First-principles data

| Crystal | Space group | System | Theory | Remark | Binding energy of one added B atom [eV] | Volume that one added B atom takes up [Å³] | Change of the cell's net moment with one B atom added [μB] |
|---|---|---|---|---|---|---|---|
| Tm₄Ir₃Pt₉ | Pm3̄m, no. 221 | Bᵢ center | r2SCAN | 4f moments left out | 2.49 | 7.7 | 0.00 |